Computed values

Compound & Case & Functional & Hirshfeld charge on Hf in the product [e] & Hirshfeld charge q(Si) at the product's reaction site [e] \\
\hline
gas-phase reaction Hf(CH3O)(MeCp)2(CH3) + cyclo[NHSiH2NHSiH2] → Hf(NHSiH2NHSiH2OCH3)(MeCp)2(CH3) & second reactant: a molecular model of a silazane ring of two Si; surface modeled: silicon nitride & ωB97X-D3(BJ) & 0.55 & 0.41 \\